- reaction Ni(tmeda)Cl2(g) + CH3CH(CH3)OH(g) → Ni(s) + tmeda(g) + CH3C(CH3)O(g) + 2 HCl(g), tmeda: tetramethylethylenediamine: r2SCAN+rVV10//rev-vdW-DF2 (remark: this method missed its lab check, putting depositions too far uphill) electronic reaction energy 2.27 eV, reaction free energy with each gas at 1 bar (200 °C) 0.33 eV, reaction free energy with each gas at 1 bar (300 °C) 0.00 eV, reaction free energy with each gas at 1 bar (400 °C) -0.33 eV
- reaction 2 Ni(CH2CHCH2)Cp(g) + 101/14 Al(CH3)3(g) → Ni2Al3(s) + 2 Al(CH3)2Cp(g) + 31/14 AlCp(g) + 11/14 H2(g) + 88/7 CH4(g): RPBE//rev-vdW-DF2 (remark: this method missed its lab check, putting depositions too far uphill) electronic reaction energy -7.81 eV, reaction free energy with each gas at 1 bar (200 °C) -10.77 eV, reaction free energy with each gas at 1 bar (300 °C) -11.37 eV, reaction free energy with each gas at 1 bar (400 °C) -11.94 eV
- the reaction ZrCpCl3(g) + 47/4 Al(CH3)3(g) → ZrAl3(s) + 23/4 Al(CH3)2Cp(g) + 3 AlCl(g) + 95/4 H2(g): optB88-vdW//rev-vdW-DF2 (remark: this method missed its lab check, putting depositions too far uphill) electronic reaction energy 16.42 eV, reaction free energy with each gas at 1 bar (200 °C) 4.47 eV, reaction free energy with each gas at 1 bar (300 °C) 2.72 eV, reaction free energy with each gas at 1 bar (400 °C) 0.93 eV
- reaction MoCp(CO)2(NO)(g) + 4 O2(g) → Mo(s) + 4 CO2(g) + 3 CO(g) + 5/2 H2(g) + 1/2 N2(g): RPBE//rev-vdW-DF2 (remark: this method missed its lab check, putting depositions too far uphill) electronic reaction energy -14.34 eV, reaction free energy with each gas at 1 bar (200 °C) -17.97 eV, reaction free energy with each gas at 1 bar (300 °C) -18.62 eV, reaction free energy with each gas at 1 bar (400 °C) -19.27 eV